{"formula": "pyrochlore Lu₂Sn₂O₇", "xc": "r²SCAN", "wavenumber ν̃ of the most intense IR line [cm-1]": 340, "IIR of the strongest band [km/mol]": 3762, "total IR intensity [km/mol]": 8025, "maximum polar LO phonon wavenumber [cm-1]": 708}
{"formula": "tetragonal Tl₂HgSiSe₄", "sg": "I-42m", "case": "holes", "xc": "r2SCAN+SOC", "remark": "The undoped crystal's own electrons and holes change the coefficient by 10 μV/K or more up to 10¹⁸ per cm³ at 900 K, and the second set's often at heavier doping and lower temperature too. Those values hang on the gap, and on giving electrons and holes the same relaxation time. r2SCAN usually makes a gap too narrow. HSE06 gives these bands a gap of 1.10 eV", "thermoelectric power at 600 K and a carrier density of 1e+18 cm⁻³ [μV/K]": 582, "thermoelectric power at 600 K and a carrier density of 1e+19 cm⁻³ [μV/K]": 385, "thermoelectric power at 600 K and a carrier density of 1e+20 cm⁻³ [μV/K]": 194, "thermoelectric power at 600 K and a carrier density of 1e+21 cm⁻³ [μV/K]": 71}
{"formula": "monoclinic Ba₄SeS₃", "sg": "P2/m", "case": "at 300 K", "xc": "r2SCAN+rVV10", "phonon frequency below which 50% of the heat is carried [cm-1]": 44, "phonon frequency below which 90% of the heat is carried [cm-1]": 101}
{"formula": "monoclinic MgZnSe₂", "sg": "Cm", "xc": "r2SCAN+rVV10 and r2SCAN", "elastic constant C44 [GPa]": 26.3, "elastic constant C55 [GPa]": 23.5, "elastic constant C66 [GPa]": 15.9, "elastic constant C15 [GPa]": 3.0, "elastic constant C25 [GPa]": 7.3, "elastic constant C35 [GPa]": -9.7}